Calculated properties

RPA+ on r²SCAN's orbitals run on SiC, N migration by the interstitial mechanism, 3C, charge 0, unpaired electrons: 1 (remark: r2SCAN's gap at that k-point is only 0.27 eV in one structure, and the RPA is unsure at small gaps; r2SCAN's own value at that k-point differs by 0.58 eV from that with the cell's usual sampling, so the defect's levels disperse or its state differs; The program warned of lost_moment; this method missed its lab check) finished: migration barrier (in all three dimensions) = 2.03 eV
RPA+ on HSE06's orbitals run on zinc telluride (ZnTe), Ga_i diffusion, q=+1 (remark: this method missed its lab check) finished: migration barrier (in all three dimensions) = 1.18 eV
HSE06 run on zinc selenide (ZnSe), Au_i diffusion, q=+1 (remark: this method missed its lab check) finished: migration barrier (in all three dimensions) = 0.27 eV
RPA+ on HSE06's orbitals run on boron nitride (BN), diffusion of boron-site silicon via boron vacancies, zinc-blende, q=-2 (remark: this method missed its lab check) finished: migration barrier (in all three dimensions) = 3.91 eV